Calculated properties

The 193Ir Mössbauer spectrum of VNiIrGa (space group I-4m2) was studied in r2SCAN meta-GGA, where its Ir isomer shift relative to Ir metal equals 0.72 mm/s.

Within r2SCAN meta-GGA, Ir-193 Moessbauer spectrometry of Y6IrSe3S2 (space group C2/m, #12) is found to have an Ir isomer shift relative to Ir metal of 3.33 mm/s.